crystal & space group & system & functional & remark & result \\
\hline
HfTiSe2Te2 & P-3m1, #164 & - & BEEF-vdW & - & enthalpy of formation -0.90 eV atom⁻¹ \\
Ti2TaGe3 & P2/m, #10 & - & PBEsol & - & lowest optical phonon frequency at Γ (imaginary shown as negative) 28.88 1/cm \\
Ti4In3 & P6/mmm, #191 & - & SCAN & - & enthalpy of formation -0.14 eV atom⁻¹ \\
Cs4OCl2 & I4/mmm, #139 & - & DD-RSH-CAM & - & calculated smallest direct gap 3.608 eV \\
Ba2SrO3 & P-3m1, #164 & - & HSE06 & - & calculated smallest direct gap 3.735 eV \\
wurtzite SiGe & - & - & PBEsol & - & enthalpy of formation 0.03 eV atom⁻¹ \\
Mg2CdZn3Te6 & P3m1 & +2.4% biaxial strain in the (0001) plane & PET-OMat-S (machine-learned potential) & - & strain energy Es 8.162 meV atom⁻¹; average in-plane stress (tensile positive) 1.632 GPa \\
Rb2AuCuSe2 & C2/m, #12 & ε_[100] = -1%, uniaxial & PBEsol & without LO-TO splitting & highest Γ-point phonon frequency 317 1/cm \\
Al2B3N4P & Imm2, #44 & - & PBEsol & - & S-wave velocity of the polycrystalline material 7.263 km/s; elastic Debye temperature θD 1159 K \\
CaAg2Sn & Fm-3m, #225 & - & HSE06 & - & calculated band gap 0.00 eV \\
ScCuSi & P63/mmc, #194 & under biaxial strain of +0.8% in the (0001) plane & rSCAN & - & volume per atom 16.0 Å3/atom \\
CN2OS2 & P212121, #19 & - & rVV10 & - & enthalpy of formation 0.09 eV atom⁻¹ \\